With DFT-r2SCAN, we obtain for MgPd12Ag3 in P4/mmm an ε$_1$ at 633 nm of -10 and an imaginary part of the relative permittivity at 633 nm of 17.

With r2SCAN+rVV10, we obtain for orthorhombic AuBaP in Cmcm, orthorhombic an ε$_1$ at 633 nm of 12 and an imaginary part of the relative permittivity at 633 nm of 8.3.

Calculations on monoclinic S$_6$Sc$_5$Y in C2/m, monoclinic with DFT-r2SCAN yield an ε$_1$ at 633 nm of -6.0 and an imaginary part of the relative permittivity at 633 nm of 2.1.

Calculations on Fe2IrPt in I4/mmm with DFT-r2SCAN yield an ε$_1$ at 633 nm of 12 and an imaginary part of the relative permittivity at 633 nm of 48.

With DFT-r2SCAN, we obtain for tetragonal Ag$_3$Al$_4$GaSr$_2$ in P$\bar{4}$m2, tetragonal an ε$_1$ at 633 nm of -12 and an imaginary part of the relative permittivity at 633 nm of 22.

Calculations on ErIr2Si2 in I4/mmm, #139 with DFT-r2SCAN yield an ε$_1$ at 633 nm of 2.5 and an imaginary part of the relative permittivity at 633 nm of 16.

With DFT-r2SCAN, we obtain for tetragonal AuBa$_4$Pd$_2$ in I$\bar{4}$2d, tetragonal an ε$_1$ at 633 nm of -2.7 and an imaginary part of the relative permittivity at 633 nm of 8.0.

Calculations on orthorhombic S$_2$Y$_3$Zn in Immm, orthorhombic with DFT-r2SCAN yield an ε$_1$ at 633 nm of 0.62 and an imaginary part of the relative permittivity at 633 nm of 13.

Calculations on orthorhombic GeMg$_2$Ni$_2$ in Immm, orthorhombic with DFT-r2SCAN yield an ε$_1$ at 633 nm of -3.8 and an imaginary part of the relative permittivity at 633 nm of 12.

Calculations on B33 HfNi in Cmcm with DFT-r2SCAN yield an ε$_1$ at 633 nm of -0.94 and an imaginary part of the relative permittivity at 633 nm of 19.

Calculations on tetragonal Nb$_4$Ta$_3$Zr in P4/mmm, tetragonal with DFT-r2SCAN yield an ε$_1$ at 633 nm of -5.7 and an imaginary part of the relative permittivity at 633 nm of 9.9.

Calculations on tetragonal Ag$_9$In$_2$Zn in P4/mmm, tetragonal with DFT-r2SCAN yield an ε$_1$ at 633 nm of -21 and an imaginary part of the relative permittivity at 633 nm of 7.5.